{"formula": "bare GaN(10-10)", "case": "C atom (in C4H10AlO; bonded to 3 H and C; one of 2 alike) of reacted AlMe2(OiPr) (split into C4H10AlO (on Ga and N) and CH3 (on Ga)), coverage 1.01 per nm²", "xc": "r2SCAN+rVV10", "remark": "other products may be lower", "bond length C-H [Å]": 1.09, "bond length C-C [Å]": 1.51, "height above the adsorbate-free surface's top heavy atom [Å]": 3.1}
{"formula": "α-cristobalite SiO2(101) slab with a surface F density of 4.9 atoms/nm²", "case": "C atom (bonded to 3 H and N; C-N 1.48 Å) of intact adsorbed Hf(NEtMe)4, adsorbate coverage of 0.61 per nm²", "xc": "r2SCAN+rVV10", "bond length C-H [Å]": 1.09, "height above the adsorbate-free surface's top heavy atom [Å]": 0.7}
{"formula": "F-terminated monoclinic HfO2(001) (7.6 bridging F/nm²)", "case": "C atom (bonded to 3 H and C; one of 2 alike) of intact adsorbed Ru(EtCp)2, adsorbate coverage of 0.95 per nm²", "xc": "r2SCAN+rVV10", "remark": "one of several forms of this termination; the surface is metastable, as it has a lower form", "bond length C-H [Å]": 1.09, "bond length C-C [Å]": 1.52, "height above the adsorbate-free surface's top heavy atom [Å]": 2.8}
{"formula": "bare Cu2O(111)", "case": "C atom (bonded to H and 2 C, and to Cu of the surface) of intact adsorbed hexafluoroacetylacetone (enol), coverage 0.81 per nm²", "xc": "r2SCAN+rVV10", "remark": "another termination may be more stable; the surface is metastable, as it has a lower form; includes a rearrangement of the slab; at best metastable, as a reacted form is lower", "bond length C-H [Å]": 1.09, "shortest bond length C-C [Å]": 1.44, "longest bond length C-C [Å]": 1.53, "bond length C-Cu (to the surface) [Å]": 1.99, "height above the adsorbate-free surface's top heavy atom [Å]": 1.2}
{"formula": "bare (111)-oriented iridium surface", "case": "C atom (in CH3; bonded to 3 H, and to Ir of the surface) of the adsorbed product of the step OMe* → O* + CH3* (earlier: OMe is adsorbed alone), adsorbate coverage of 0.98 per nm²", "xc": "r2SCAN+rVV10", "remark": "the product may have lower forms", "bond length C-H [Å]": 1.09, "bond length C-Ir (to the surface) [Å]": 2.11, "height above the adsorbate-free surface's top heavy atom [Å]": 2.2}
{"formula": "Si(111), with one CH3 on each top Si atom", "case": "C atom (in C2H4; bonded to 2 H and C, and to Si of the surface) of reacted C2H4 (turned into C3H7 (with CH3 from the slab, on Si)), coverage 0.87 per nm²", "xc": "r2SCAN+rVV10", "remark": "other products may be lower", "bond length C-H [Å]": 1.09, "bond length C-C [Å]": 1.52, "bond length C-Si (to the surface) [Å]": 1.92, "height above the adsorbate-free surface's top heavy atom [Å]": 0.0}
{"formula": "bare bixbyite In2O3(111)", "case": "C atom (bonded to H, 2 C and Hf; one of 5 alike) of intact adsorbed HfCp(NMe2)3, coverage 0.56 per nm²", "xc": "r2SCAN+rVV10", "remark": "at best metastable, as a reacted form is lower", "bond length C-H [Å]": 1.08, "shortest bond length C-C [Å]": 1.40, "longest bond length C-C [Å]": 1.41, "bond length C-Hf [Å]": 2.60, "height above the adsorbate-free surface's top heavy atom [Å]": 4.4}
{"formula": "β-Si3N4(0001) surface with 6.0 NH2 and 6.0 NH groups per nm²", "case": "C atom (in a molecule with no bond to the surface; bonded to 2 H and 2 C) of intact adsorbed Si(nPr)(OMe)3, adsorbate coverage of 0.67 per nm²", "xc": "r2SCAN+rVV10", "bond length C-H [Å]": 1.10, "shortest bond length C-C [Å]": 1.52, "longest bond length C-C [Å]": 1.53, "height above the adsorbate-free surface's top heavy atom [Å]": 3.2}